First-principles data

When Mg4MnSe5 (I-4) is calculated with r2SCAN+rVV10 shifted to the HSE06 gap, the absorption threshold for vertical transitions at α = 1 μm⁻¹ is 3.43 eV, the computed absorption onset energy minus bandgap is 0.08 eV, the absorption threshold for vertical transitions at α = 10 μm⁻¹ is 4.57 eV, the absorption coefficient at 589 nm from direct transitions is 0.00 per μm and the theoretical maximum power conversion efficiency of a 0.5 μm thick solar cell from direct absorption is 1.6 %.